When Ta3MoC4 (I4/mmm) is calculated with PBEsol (remark: without LO-TO splitting), the highest-frequency Γ mode without LO–TO splitting is 644 cm⁻¹.
When Ba2SnP2 (Immm) is calculated with MACE-MPA-0 (machine-learned potential) (remark: without LO-TO splitting), the highest-frequency Γ mode without LO–TO splitting is 280 cm⁻¹.
When TlGeSbBr6 (P312) is calculated with PET-OMAD-S (machine-learned potential) (remark: without LO-TO splitting), the highest-frequency Γ mode without LO–TO splitting is 176 cm⁻¹.
We ran PBEsol on titanium nickel sulfide (TiNi4S4) (I-42m, no. 121) (remark: without LO-TO splitting) and found that its highest-frequency Γ mode without LO–TO splitting is 477 cm⁻¹.
When chromium indium silicide (Cr6InSi) (Pm-3, no. 200) is calculated with PET-OMat-S (machine-learned potential) (remark: without LO-TO splitting), the highest-frequency Γ mode without LO–TO splitting is 371 cm⁻¹.
We ran MACE-MPA-0 (machine-learned potential) on tantalum chromium niobium carbide (TaCrNb2C4) (C2/m, no. 12) (remark: without LO-TO splitting) and found that its highest-frequency Γ mode without LO–TO splitting is 686 cm⁻¹.
When CdSnSi2O7 (C2, no. 5) is calculated with MACE-MPA-0 (machine-learned potential) (remark: without LO-TO splitting), the highest-frequency Γ mode without LO–TO splitting is 1027 cm⁻¹.
When SrAg2SiTe4 (I222, no. 23) is calculated with PET-MAD-S 1.6 (machine-learned potential) (remark: without LO-TO splitting), the highest-frequency Γ mode without LO–TO splitting is 350 cm⁻¹.